At the r2SCAN+rVV10 level, EtCOOH adsorbed on TiN(111), with a full layer of O in the places of the next N (coverage 1.08 per nm², intact) (remark: an idealized termination; at best metastable, as a reacted form is lower in r2SCAN+rVV10; a bond of the surface opens) shows a deformation energy of the substrate of 1.47 eV, an E<sub>def</sub>(adsorbate) of 0.25 eV, an interaction energy of adsorbate and substrate frozen in their adsorbed geometries of -2.56 eV and a non-local van der Waals contribution to the adsorption energy of -0.15 eV.
At the r2SCAN+rVV10 level, pyrrole adsorbed on Si0.5Ge0.5(100)-(2×1), with one H on each dimer atom (coverage 0.82 per nm², intact) (remark: one random arrangement of the alloy) shows a deformation energy of the substrate of 0.01 eV, an E<sub>def</sub>(adsorbate) of 0.00 eV, an interaction energy of adsorbate and substrate frozen in their adsorbed geometries of -0.33 eV and a non-local van der Waals contribution to the adsorption energy of -0.21 eV.
At the r2SCAN+rVV10 level, atomic H adsorbed on bare Ni(100) (coverage 1.04 per nm²) shows a deformation energy of the substrate of 0.01 eV, an interaction energy of adsorbate and substrate frozen in their adsorbed geometries of -2.93 eV, a non-local van der Waals contribution to the adsorption energy of -0.04 eV, a zero-point energy change upon adsorption (ΔZPE) of 0.12 eV and a largest harmonic wavenumber of the adsorbed species of 768 1/cm.
According to r2SCAN+rVV10, AlMe3 adsorbed on Mo(110), with half a layer of O in threefold hollows (2×1) (coverage 0.89 per nm², intact) (remark: at best metastable, as a reacted form is lower in r2SCAN+rVV10) has a deformation energy of the substrate of 0.52 eV, an E<sub>def</sub>(adsorbate) of 1.43 eV, an interaction energy of adsorbate and substrate frozen in their adsorbed geometries of -3.45 eV and a non-local van der Waals contribution to the adsorption energy of -0.51 eV.
At the r2SCAN+rVV10 level, Ti(OiPr)4 adsorbed on fluorinated wurtzite ZnO(10-10), with 11.9 F per nm² (coverage 0.50 per nm², intact) (remark: the surface is metastable, as it has a lower form; a bond of the surface opens) shows a deformation energy of the substrate of 1.54 eV, an E<sub>def</sub>(adsorbate) of 0.62 eV, an interaction energy of adsorbate and substrate frozen in their adsorbed geometries of -4.58 eV and a non-local van der Waals contribution to the adsorption energy of -0.82 eV.
At the r2SCAN+rVV10 level, Co(EtCp)2 adsorbed on α-cristobalite SiO2(101) with 4.9 single silanols per nm² (coverage 0.61 per nm², intact) shows a deformation energy of the substrate of 0.06 eV, an E<sub>def</sub>(adsorbate) of 0.05 eV, an interaction energy of adsorbate and substrate frozen in their adsorbed geometries of -0.99 eV and a non-local van der Waals contribution to the adsorption energy of -0.54 eV.
According to r2SCAN+rVV10, Ti(NEtMe)4 adsorbed on bare Cu(111) (molecular adsorption, coverage 0.67 nm⁻²) has a deformation energy of the substrate of 0.37 eV, an E<sub>def</sub>(adsorbate) of 0.98 eV, an interaction energy of adsorbate and substrate frozen in their adsorbed geometries of -2.96 eV and a non-local van der Waals contribution to the adsorption energy of -1.27 eV.
At the r2SCAN+rVV10 level, RuCp2 adsorbed on bare RuO2(110) (molecular adsorption, coverage 0.85 nm⁻²) (remark: the slab's magnetism is unchecked; the slab's magnetism is probably much exaggerated) shows a deformation energy of the substrate of 0.16 eV, an E<sub>def</sub>(adsorbate) of 0.08 eV, an interaction energy of adsorbate and substrate frozen in their adsorbed geometries of -1.50 eV and a non-local van der Waals contribution to the adsorption energy of -0.62 eV.
According to r2SCAN+rVV10, B2H6 adsorbed on bare NiSi(010), in the setting Pnma, whose b is the shortest axis (coverage 0.89 per nm², intact) (remark: the thin slab distorts; the surface is metastable, as it has a lower form; at best metastable, as a reacted form is lower in r2SCAN+rVV10; a bond of the surface opens) has a deformation energy of the substrate of 0.58 eV, an E<sub>def</sub>(adsorbate) of 0.78 eV, an interaction energy of adsorbate and substrate frozen in their adsorbed geometries of -2.22 eV and a non-local van der Waals contribution to the adsorption energy of -0.20 eV.
According to r2SCAN+rVV10, H<sub>2</sub>S adsorbate on Ge(111) with a complete Ge–Cl termination layer (molecular adsorption, coverage 0.80 nm⁻²) has a deformation energy of the substrate of 0.00 eV, an E<sub>def</sub>(adsorbate) of 0.00 eV, an interaction energy of adsorbate and substrate frozen in their adsorbed geometries of -0.15 eV, a non-local van der Waals contribution to the adsorption energy of -0.08 eV, a zero-point energy change upon adsorption (ΔZPE) of 0.03 eV and a largest harmonic wavenumber of the adsorbed species of 2705 1/cm.
At the r2SCAN+rVV10 level, HfCp2Cl2 adsorbed on bare monoclinic WO3(001) (coverage 0.92 per nm², intact) (remark: at best metastable, as a reacted form is lower in r2SCAN+rVV10) shows a deformation energy of the substrate of 0.17 eV, an E<sub>def</sub>(adsorbate) of 0.08 eV, an interaction energy of adsorbate and substrate frozen in their adsorbed geometries of -1.37 eV and a non-local van der Waals contribution to the adsorption energy of -0.60 eV.
At the r2SCAN+rVV10 level, Si(OEt)4 adsorbed on bare Si(100), with buckled dimers (p(2×2)) (molecular adsorption, coverage 0.85 nm⁻²) (remark: at best metastable, as a reacted form is lower in r2SCAN+rVV10) shows a deformation energy of the substrate of 0.28 eV, an E<sub>def</sub>(adsorbate) of 0.45 eV, an interaction energy of adsorbate and substrate frozen in their adsorbed geometries of -2.33 eV and a non-local van der Waals contribution to the adsorption energy of -0.69 eV.
At the r2SCAN+rVV10 level, CF<sub>2</sub> on clean hexagonal La<sub>2</sub>O<sub>3</sub>(0001) (molecular adsorption, coverage 0.83 nm⁻²) (remark: at best metastable, as a reacted form is lower in r2SCAN+rVV10) shows a deformation energy of the substrate of 0.49 eV, an E<sub>def</sub>(adsorbate) of 0.81 eV, an interaction energy of adsorbate and substrate frozen in their adsorbed geometries of -3.29 eV, a non-local van der Waals contribution to the adsorption energy of -0.20 eV, a zero-point energy change upon adsorption (ΔZPE) of 0.06 eV and a largest harmonic wavenumber of the adsorbed species of 1057 1/cm.
According to r2SCAN+rVV10, SiMe2(NMe2)2 adsorbed on hydroxylated monoclinic HfO2(-111), with 2.3 terminal OH and 2.3 bridging OH per nm² (coverage 0.76 per nm², intact) has a deformation energy of the substrate of 0.33 eV, an E<sub>def</sub>(adsorbate) of 0.52 eV, an interaction energy of adsorbate and substrate frozen in their adsorbed geometries of -2.25 eV and a non-local van der Waals contribution to the adsorption energy of -0.73 eV.
At the r2SCAN+rVV10 level, (3-aminopropyl)triethoxysilane adsorbed on amorphous Al2O3 with 7.2 OH per nm² (molecular adsorption, coverage 0.45 nm⁻²) (remark: one small patch, and a learned potential made the glass; the surface is metastable, as it has a lower form) shows a deformation energy of the substrate of 0.62 eV, an E<sub>def</sub>(adsorbate) of 0.17 eV, an interaction energy of adsorbate and substrate frozen in their adsorbed geometries of -3.13 eV and a non-local van der Waals contribution to the adsorption energy of -0.71 eV.
According to r2SCAN+rVV10, benzotriazole adsorbed on bare cubic TaN(100), distorted (molecular adsorption, coverage 0.65 nm⁻²) (remark: the thin slab distorts; the surface is metastable, as it has a lower form) has a deformation energy of the substrate of 0.81 eV, an E<sub>def</sub>(adsorbate) of 1.25 eV, an interaction energy of adsorbate and substrate frozen in their adsorbed geometries of -4.73 eV and a non-local van der Waals contribution to the adsorption energy of -0.67 eV.
At the r2SCAN+rVV10 level, the NH<sub>3</sub>/β-Si<sub>3</sub>N<sub>4</sub>(0001) adsorption system, bare surface (molecular adsorption, coverage 0.67 nm⁻²) (remark: the surface is metastable, as it has a lower form) shows a deformation energy of the substrate of 0.39 eV, an E<sub>def</sub>(adsorbate) of 0.08 eV, an interaction energy of adsorbate and substrate frozen in their adsorbed geometries of -3.39 eV, a non-local van der Waals contribution to the adsorption energy of -0.15 eV, a zero-point energy change upon adsorption (ΔZPE) of 0.14 eV and a largest harmonic wavenumber of the adsorbed species of 3538 1/cm.
At the r2SCAN+rVV10 level, SiHCl<sub>3</sub> adsorbed on an isolated graphene sheet (molecular adsorption, coverage 0.77 nm⁻²) shows a deformation energy of the substrate of 0.00 eV, an E<sub>def</sub>(adsorbate) of 0.00 eV, an interaction energy of adsorbate and substrate frozen in their adsorbed geometries of -0.37 eV, a non-local van der Waals contribution to the adsorption energy of -0.25 eV, a zero-point energy change upon adsorption (ΔZPE) of 0.01 eV and a largest harmonic wavenumber of the adsorbed species of 2300 1/cm.
According to r2SCAN+rVV10, Ti(NEt2)4 adsorbed on bare C54-TiSi2(001) (molecular adsorption, coverage 0.64 nm⁻²) (remark: the thin slab distorts; the surface is metastable, as it has a lower form) has a deformation energy of the substrate of 0.07 eV, an E<sub>def</sub>(adsorbate) of 0.18 eV, an interaction energy of adsorbate and substrate frozen in their adsorbed geometries of -2.11 eV and a non-local van der Waals contribution to the adsorption energy of -1.13 eV.
At the r2SCAN+rVV10 level, dicobalt hexacarbonyl tert-butylacetylene adsorbed on Ru(0001), with a full layer of H in fcc hollows (molecular adsorption, coverage 0.63 nm⁻²) shows a deformation energy of the substrate of 0.01 eV, an E<sub>def</sub>(adsorbate) of 0.01 eV, an interaction energy of adsorbate and substrate frozen in their adsorbed geometries of -0.91 eV and a non-local van der Waals contribution to the adsorption energy of -0.79 eV.
At the r2SCAN+rVV10 level, AlMe2(OiPr) adsorbed on bare W(110) (coverage 0.88 per nm², intact) (remark: at best metastable, as a reacted form is lower in r2SCAN+rVV10) shows a deformation energy of the substrate of 0.26 eV, an E<sub>def</sub>(adsorbate) of 1.38 eV, an interaction energy of adsorbate and substrate frozen in their adsorbed geometries of -4.62 eV and a non-local van der Waals contribution to the adsorption energy of -0.73 eV.
According to r2SCAN+rVV10, AlMe2(OiPr) adsorbed on bare RuAl(110) (molecular adsorption, coverage 1.00 nm⁻²) (remark: at best metastable, as a reacted form is lower in r2SCAN+rVV10) has a deformation energy of the substrate of 0.22 eV, an E<sub>def</sub>(adsorbate) of 2.36 eV, an interaction energy of adsorbate and substrate frozen in their adsorbed geometries of -5.38 eV and a non-local van der Waals contribution to the adsorption energy of -0.72 eV.
At the r2SCAN+rVV10 level, H<sub>2</sub>O adsorption on GaN(10-10) bearing Ga–NH<sub>2</sub> and N–H terminations, one per top atom (molecular adsorption, coverage 1.01 nm⁻²) shows a deformation energy of the substrate of 0.21 eV, an E<sub>def</sub>(adsorbate) of 0.08 eV, an interaction energy of adsorbate and substrate frozen in their adsorbed geometries of -0.87 eV, a non-local van der Waals contribution to the adsorption energy of -0.11 eV, a zero-point energy change upon adsorption (ΔZPE) of 0.07 eV and a largest harmonic wavenumber of the adsorbed species of 3846 1/cm.
According to r2SCAN+rVV10, adsorbed HCOOH on bare Ir(111) (molecular adsorption, coverage 0.98 nm⁻²) has a deformation energy of the substrate of 0.06 eV, an E<sub>def</sub>(adsorbate) of 0.14 eV, an interaction energy of adsorbate and substrate frozen in their adsorbed geometries of -1.09 eV, a non-local van der Waals contribution to the adsorption energy of -0.28 eV, a zero-point energy change upon adsorption (ΔZPE) of 0.01 eV and a largest harmonic wavenumber of the adsorbed species of 3098 1/cm.
At the r2SCAN+rVV10 level, AlMe2Cl adsorbed on hydroxylated anatase TiO2(001), with 4.7 terminal OH per nm² (molecular adsorption, coverage 0.78 nm⁻²) (remark: the real surface's reconstruction is left out; at best metastable, as a reacted form is lower in r2SCAN+rVV10) shows a deformation energy of the substrate of 0.39 eV, an E<sub>def</sub>(adsorbate) of 0.43 eV, an interaction energy of adsorbate and substrate frozen in their adsorbed geometries of -2.49 eV and a non-local van der Waals contribution to the adsorption energy of -0.28 eV.
According to r2SCAN+rVV10, MoCl5 adsorbed on bare α-MoO3(010) (coverage 0.77 per nm², intact) (remark: the gap nearly closes, so it's sensitive to the cell and method) has a deformation energy of the substrate of 0.12 eV, an E<sub>def</sub>(adsorbate) of 0.41 eV, an interaction energy of adsorbate and substrate frozen in their adsorbed geometries of -1.32 eV, a non-local van der Waals contribution to the adsorption energy of -0.48 eV, a zero-point energy change upon adsorption (ΔZPE) of 0.02 eV and a largest harmonic wavenumber of the adsorbed species of 415 1/cm.
At the r2SCAN+rVV10 level, butanal adsorbed on bare Cu2O(111) (coverage 0.81 per nm², intact) shows a deformation energy of the substrate of 0.41 eV, an E<sub>def</sub>(adsorbate) of 0.11 eV, an interaction energy of adsorbate and substrate frozen in their adsorbed geometries of -1.85 eV and a non-local van der Waals contribution to the adsorption energy of -0.36 eV.